First-principles data

HfO2 [Pca21], Mg on Hf's site next to Ti on Hf's site, charge -1, spin 1/2, about C1 symmetry, nucleus: Ti with 7 O at 1.78 to 2.52 Å, part of the defect, 3.53 Å from the atom with the most spin
functional: r2SCAN on HSE06 geometries
remark: not checked against measurements; this charge is never the stable one; the electron may be partly the host's own; the sign means little, as η is near 1
⁴⁷Ti quadrupolar coupling constant: -36.2 MHz

rutile titanium dioxide [#136], yttrium atom occupying a titanium lattice site (Y(Ti)), charge 0, spin 1/2, about C1 symmetry, nucleus: Ti with 6 O at 1.83 to 2.11 Å, 2.11 Å from the atom with the most spin
functional: DD-PBE0 on HSE06 geometries
remark: the sign means little, as η is near 1
⁴⁷Ti quadrupolar coupling constant: -18.0 MHz